Compound, Symmetry, Theory, Total magnetic moment per atom [μB/atom]
CeNi12B6, Cmc2_1, DFT-r2SCAN, 0.00
V8CrMn2, C2/m, DFT-r2SCAN, 0.00
Sr3Hf2VO9, C2/m, r²SCAN+U, 0.00
Rb3Cu2F7, I4/mmm, DFT-r2SCAN, 0.00
Ca2MnO3, I4/mmm, r²SCAN+U, 0.00
KFeUS3, Cmcm, DFT-r2SCAN, 0.17
Mg2Rh3Te, P-3m1, DFT-r2SCAN, 0.16
Fe3Zn5, Cmmm, DFT-r2SCAN, 0.91